Simulation summary

| crystal | symmetry | case | method | result |
|---|---|---|---|---|
| VPN₃ | Amm2 | - | r2SCAN | V 3d projected DOS at the Fermi level (states/eV per V atom) 0.51; P 3p projected DOS at the Fermi level (states/eV per P atom) 0.023; N 2p projected DOS at the Fermi level (states/eV per N atom) 0.038 |
| C20H18O2 | P21/c | - | r2SCAN+rVV10 | C–H nearest-neighbor distance 1.08 angstrom; C–O nearest-neighbor distance 1.36 angstrom; C–C nearest-neighbor distance 1.39 angstrom |
| K₅H₃F₂ | C2/m | - | r2SCAN | electron DOS mass m_de 1.2 mₑ; 300 K effective density of conduction-band states N_C 3.3e+19 per cm³; energy separation to the next conduction band 0.54 eV; effective mass of a hole (m*_h) 2.6 mₑ; valence-band density-of-states effective mass 5.7 mₑ; valence-band effective DOS at room temperature 3.4e+20 per cm³ |
| HgZn₃(CO₃)₄ | R32 | - | r2SCAN | calculated minimum direct band gap with spin-orbit coupling 3.20 eV |
| C10H12N2O7 | P1 | - | r2SCAN+rVV10 | elastic constant C45 0.0 GPa; elastic constant C46 -7.0 GPa; elastic constant C56 1.1 GPa |
| CrIrPt₂ | P4mm | 193Ir Mössbauer effect | r2SCAN | Ir isomer shift relative to Ir metal 0.46 mm/s |
| Tl₂AgF₆ | P4₂/mnm | - | r2SCAN | luminous transmittance of a 10 nm thick film 82 %; spectral width of the hyperbolic regime 0.22 eV; ⟨ε_2^inter⟩ (800–2500 nm) 1.9 |
| CaLaON | Pmma | - | r2SCAN | calculated minimum vertical gap between the valence and conduction bands 1.68 eV |
| Ag2CuHF6 | Pmn21 | - | HSE06 | calculated minimum vertical gap between the valence and conduction bands 0.56 eV |
| La₄ZrN₅ | I4 | - | r2SCAN | Zr–N nearest-neighbor distance 2.06 angstrom; La–N nearest-neighbor distance 2.51 angstrom |
| La₃Ir₂Zn₉ | Immm | - | r2SCAN | DOS(E_F) 0.57 per eV per atom |
| BaFe₂P₂ | I4/mmm | - | r2SCAN | intensity reflection coefficient at 450 nm 43 %; intensity reflection coefficient at 550 nm 48 %; intensity reflection coefficient at 633 nm 46 %; intensity reflection coefficient at 650 nm 46 % |
| Pd5Pt2Cu | I4/mmm | - | r2SCAN | Pd–Cu nearest-neighbor distance 2.70 angstrom; Pd–Pd nearest-neighbor distance 2.70 angstrom; Pt–Pt nearest-neighbor distance 2.75 angstrom |
| Na₆IrO₆(O₂) | P1̄ | - | r2SCAN | Drude plasma energy ħΩ_p 0.34 eV; Fermi velocity v_F (rms) 0.54 ×10⁵ m/s; product of resistivity and mean free path 264 ×10⁻¹⁶ Ω m²; minimum unscreened plasma frequency 0.27 eV; largest principal value of ω_p 0.40 eV; resistivity scaling figure of merit ρλ for the best axis 209 ×10⁻¹⁶ Ω m² |
| C₈H₅F | P2₁/c | - | r2SCAN+rVV10 | enthalpy of formation 0.0 eV/atom |
| ScNiBN | P4/nmm | - | r2SCAN | cell volume per atom 10 Å³ per atom |
| NaErS2 | R-3m | - | r2SCAN | enthalpy of formation -2.2 eV/atom |
| Cs3ThPu2Se6 | C2/m | - | r2SCAN+rVV10 | enthalpy of formation -1.9 eV/atom |
| BiAlO₃ | P4mm | - | r2SCAN | m_n* parallel to the (001) plane 0.35 mₑ; conduction-band effective mass along c 0.34 mₑ |
| C14H13N3O6 | P21 | - | r2SCAN+rVV10 | average Bader volume per C atom 10.1 Å3; average Bader volume per H atom 5.3 Å3; average Bader volume per O atom 16.7 Å3; average Bader volume per N atom 9.4 Å3 |
| RhTi₂Se₄ | C2/m | - | r2SCAN | interband contribution to ε_2 at 0.5 eV 52; interband contribution to ε_2 at 0.75 eV 42; interband contribution to ε_2 at 1 eV 26; interband contribution to ε_2 at 1.25 eV 20; interband contribution to ε_2 at 1.5 eV 15; interband contribution to ε_2 at 2 eV 12 |
| NaTl₂PaSe₄ | P2/m | - | r2SCAN shifted to the HSE06 gap + spin-orbit coupling | zero-frequency electronic refractive index 2.71; clamped-ion dielectric permittivity ε(∞) 7.36; n(589 nm) 3.07; Δn(λ → ∞) 0.363; birefringence value (Δn) at λ = 589 nm 0.566; threshold energy for direct absorption of 1 per micrometer 2.03 eV |
| La2Pt4AgP3 | P-4m2 | - | r2SCAN | interband contribution to ε_2 at 0.5 eV 61; interband contribution to ε_2 at 0.75 eV 22; interband contribution to ε_2 at 1 eV 18; interband contribution to ε_2 at 1.25 eV 17; interband contribution to ε_2 at 1.5 eV 13; interband contribution to ε_2 at 2 eV 14 |
| ordered Ta₀.₅Nb₀.₅Co₂ | F4̄3m | - | r2SCAN | density of states at the Fermi energy including spin-orbit interaction 0.64 per eV per atom; atomization energy per atom with SOC 5.49 eV/atom |
| La2ZnMoO6 | P-1 | - | r2SCAN+U | bulk-to-shear modulus ratio 3.04; longitudinal sound velocity v_L 5.69 km/s; transverse acoustic velocity 2.72 km/s; mean sound velocity v_m 3.06 km/s; Θ_D 389 K; minimum lattice thermal conductivity κ_min 1.1 W/mK |
| CoFeGe₂O₆ | C2/c | - | r2SCAN+U | VB1–VB2 splitting in the spin channel of the VBM 0.15 eV |
| Pd₈Sn | I4/mmm | - | r2SCAN | Pd–Pd nearest-neighbor distance 2.77 angstrom; Pd–Sn nearest-neighbor distance 2.79 angstrom |
| Li₇NbO₆ | R3 | - | r2SCAN | average Bader volume per Li atom 2.9 Å3; average Bader volume per Nb atom 8.9 Å3; average Bader volume per O atom 16.4 Å3 |
| Nb₂Te₃ | P2₁/m | - | r2SCAN | interband contribution to ε_2 at 0.5 eV 38; interband contribution to ε_2 at 0.75 eV 22; interband contribution to ε_2 at 1 eV 15; interband contribution to ε_2 at 1.25 eV 11; interband contribution to ε_2 at 1.5 eV 12; interband contribution to ε_2 at 2 eV 13 |
| Hf₅VSi₄ | P4/m | - | r2SCAN | DOS(E_F) 0.39 per eV per atom |
| La₂Pt₄GeP₃ | P4̄m2 | - | r2SCAN | Re(ε) at 633 nm 5.6; Im(ε) at 633 nm 14 |
| Cs₃Ce₂BiSe₆ | C2/m | - | r2SCAN+rVV10 | Bi–Se nearest-neighbor distance 2.98 angstrom; Ce–Se nearest-neighbor distance 3.00 angstrom; Cs–Se nearest-neighbor distance 3.59 angstrom |